Na3K2I5 (I4/mmm) was studied in PBE, where its hole effective mass mh* harmonically averaged over directions equals 1.176 m₀.
Al3ScB2N6 (P3m1) (under an applied pressure of 8 GPa) was studied in PBE, where its hole effective mass mh* harmonically averaged over directions equals 0.882 m₀.
Al2SeS (P-6m2) (keeping the Ga2SeS lattice) was studied in PBE+D3(BJ), where its hole effective mass mh* harmonically averaged over directions equals 0.460 m₀.
Within GLLB-SC, Ga2Al2P3As (Pm) (under an applied pressure of 2 GPa) is found to have a hole effective mass mh* harmonically averaged over directions of 0.357 m₀.
Within PBE, GeSi5 (Pmma) (ε_[010] = -2.4%, uniaxial) is found to have a hole effective mass mh* harmonically averaged over directions of 0.200 m₀, a total energy per atom referenced to zero strain of 5.942 meV/atom and a σ (uniaxial, tension positive) of -3.856 GPa.
TaSbO5 (I4mm) was studied in PBEsol (remark: doubtful), where its hole effective mass mh* harmonically averaged over directions equals 1.462 m₀.
Within r2SCAN, CaH2GeO4 (I-42d) (under an applied pressure of 6 GPa) is found to have a hole effective mass mh* harmonically averaged over directions of 2.545 m₀.
Within PBEsol, Ba2ZrPbO6 (P4/mmm) (remark: doubtful) is found to have a hole effective mass mh* harmonically averaged over directions of 0.826 m₀.
Within r2SCAN, Zn6MgO7 (C2/m) (+2.4% [010] uniaxial strain, lateral dimensions fixed) (remark: doubtful) is found to have a hole effective mass mh* harmonically averaged over directions of 1.062 m₀.
Within rev-vdW-DF2, BN (P-6m2) (+4.5% biaxial strain in the (0001) plane, other dimensions held) (remark: doubtful) is found to have a hole effective mass mh* harmonically averaged over directions of 0.995 m₀.
Within PBEsol, TiSiC2 (P3m1) is found to have a hole effective mass mh* harmonically averaged over directions of 0.680 m₀.
Within r2SCAN, a sheet of MoSTe (+1% uniaxial strain along the shortest lattice vector) is found to have a hole effective mass mh* harmonically averaged over directions of 3.087 m₀, a total energy per atom referenced to zero strain of 1.016 meV/atom and an in-plane uniaxial stress (+ tensile, − compressive) of 0.991 N/m.
Within RPBE, cubic Hf3N4 (I-43d) (+2% biaxial strain in the (111) plane) is found to have a hole effective mass mh* harmonically averaged over directions of 0.523 m₀.
Within rev-vdW-DF2, GeSnO2 (P4mm) is found to have a hole effective mass mh* harmonically averaged over directions of 1.133 m₀.
Within PBE, Al2InLuO6 (Cm) (remark: doubtful) is found to have a hole effective mass mh* harmonically averaged over directions of 3.643 m₀.
HfGeSi2O8 (Pmmm) was studied in SCAN, where its hole effective mass mh* harmonically averaged over directions equals 1.696 m₀.
Within LDA, GaAlAs2 (Cm) (+1.6% uniaxial strain along [100], other dimensions held) is found to have a hole effective mass mh* harmonically averaged over directions of 0.128 m₀.
MoSeTe (Pm) was studied in rev-vdW-DF2, where its hole effective mass mh* harmonically averaged over directions equals 1.318 m₀.
Within r2SCAN, ZnK4P2 (C222_1) (ε_biax = +4.5% in the (001) plane) (remark: doubtful) is found to have a hole effective mass mh* harmonically averaged over directions of 1.530 m₀.
LaBN2 (P-1) (ε_biax = -3% in the (010) plane) was studied in PBEsol, where its hole effective mass mh* harmonically averaged over directions equals 1.523 m₀, its total energy per atom referenced to zero strain equals 18.93 meV/atom and its average in-plane stress (tensile positive) equals -8.260 GPa.
Within PBE, Ti2AlAuO6 (Pmm2) (under an applied pressure of 10 GPa) (remark: doubtful) is found to have a hole effective mass mh* harmonically averaged over directions of 2.155 m₀.
Within LDA+SOC, LaScTe3 (P3m1) (on the lattice of LaAlTe3) is found to have a hole effective mass mh* harmonically averaged over directions of 0.618 m₀.
In3I2Br (P-6m2) was studied in revPBE, where its hole effective mass mh* harmonically averaged over directions equals 0.257 m₀.
Within LDA, B3PSb2 (P3m1) is found to have a hole effective mass mh* harmonically averaged over directions of 0.242 m₀.